DFT results

Gd2CCl2 (P3m1) by r2SCAN+rVV10 => net spin moment 0.00 μB/atom
K₂Fe₄UO₁₀ (R3, rhombohedral) by r2SCAN+U => net spin moment 0.00 μB/atom
TiVMo (I4mm, tetragonal) by DFT (PBE) => net spin moment 0.00 μB/atom
CaAl₂P₂ (P6₃/mmc, hexagonal) by DFT (r2SCAN) => net spin moment 0.00 μB/atom
NiTiSiO₅ (Cc, monoclinic) by r2SCAN+U => net spin moment 0.00 μB/atom
Cd₂AsCl₂ (P2₁/c, monoclinic) by DFT (PBE) => net spin moment 0.00 μB/atom
RaHfO₃ (Pm3̄m, cubic) by DFT (PBEsol) => net spin moment 0.00 μB/atom
Sm₇Hg₆Si₂ (Cmmm, orthorhombic) by DFT (r2SCAN) (remark: 4f moments left out; the magnetic order is undecided) => net spin moment 0.08 μB/atom
Zr3Zn (Pm-3m) by DFT (LDA) => net spin moment 0.00 μB/atom
ThOs₂B₂ (Fddd, orthorhombic) by DFT (r2SCAN) => net spin moment 0.00 μB/atom
HgPd₂Se₃ (P3̄m1, trigonal) by r2SCAN+rVV10 => net spin moment 0.00 μB/atom
Er₂AlSi₂ (Immm, orthorhombic) by DFT (PBE) (remark: 4f moments left out) => net spin moment 0.00 μB/atom
Ta3SiB4 (Pmmm) by DFT (PBE) => net spin moment 0.00 μB/atom
ordered Sr₀.₅Ca₁.₅Si (I4̄2d, tetragonal) by DFT (r2SCAN) => net spin moment 0.00 μB/atom
Ca₆Ni₂Sn (Immm, orthorhombic) by DFT (r2SCAN) => net spin moment 0.00 μB/atom
Cs2CrMoCl6 (P-1) by r2SCAN+U => net spin moment 0.00 μB/atom